First-principles data

Q: What does PBEsol+SOC give for the La-Pt-Al compound LaPt₂Al₂ in P4/mmm, tetragonal (remark: doubtful: it includes the strain energy of another functional's geometry)?
A: The formation energy from the elements is -1.0 eV per atom.

Q: What does r²SCAN give for the Rh-Cu-Al compound RhCu₃Al₄ in P4/mmm, tetragonal?
A: The formation energy from the elements is -0.4 eV per atom.

Task: estimate the r²SCAN result for AlHCl in I4/mmm, tetragonal.
Answer: formation energy from the elements -0.2 eV per atom

Task: estimate the AM05 result for TaAg in P4/mmm.
Answer: formation energy from the elements 0.3 eV per atom

Task: estimate the r²SCAN result for Mg3Zn2In in P4/mmm.
Answer: formation energy from the elements -0.1 eV per atom

Task: estimate the PBEsol result for Ba2ScTaO6 in C2/m.
Answer: formation energy from the elements -3.3 eV per atom

Task: estimate the LAK result for the Ca-Cd-Y-Zn compound CaCdYZn in P4mm, tetragonal (remark: doubtful: it includes the strain energy of another functional's geometry).
Answer: formation energy from the elements -0.3 eV per atom

Task: estimate the PBEsol result for HgZn₄Se₄Te in Imm2, orthorhombic.
Answer: formation energy from the elements -0.5 eV per atom